Simulation summary

MgSrSe$_2$ [P4/mmm] by r2SCAN+D3(BJ) (remark: doubtful: the cell and its end members may not have kept one structure) => ΔH$_{mix}$ relative to MgSe (Fm-3m) and SrSe (Fm-3m) 183.3 meV per atom